First-principles data

tetragonal WPd$_{5}$Ag$_{2}$ [I4/mmm, #139] by DFT (r2SCAN) -> absorption of a small sphere in water (400 to 700 nm) 10 μm²/μm³, absorption of a small sphere in water (700 to 1350 nm) 2.8 μm²/μm³
triclinic C$_{26}$H$_{28}$O$_{2}$S$_{4}$ [P$\bar{1}$, #2] by r2SCAN+rVV10 -> shear modulus 6.3 GPa, Young's modulus 16.2 GPa, Poisson ratio 0.30, density 1.49 g/cm³, hydrostatic bulk modulus 11.9 GPa, universal anisotropy index 4.6